La4PSeS2 (P2/m) by r²SCAN+rVV10 => cell volume per atom 26.5 Å³ per atom